Calculated properties

* InGaZnO₄ in a low-density amorphous state at 5.24 g/cm³, O atom (bonded to 2 Ga and 1 Zn; 2.94 Å from the defect) at interstitial H (charge -1; as a hydroxyl; nearest metals Ga at 2.5 Å, Zn at 2.5 Å, In at 2.7 Å, Zn at 3.0 Å and In at 3.1 Å): HSE06 on r²SCAN geometries (remark: such values missed their lab check; a learned potential made the glass; it may ionize in a larger cell; metals trap two of the electrons, and in HSE06 such forms are almost never as stable as charge +1; includes a lasting rearrangement of the glass) ¹⁷O quadrupole coupling constant (C_Q) -4.95 MHz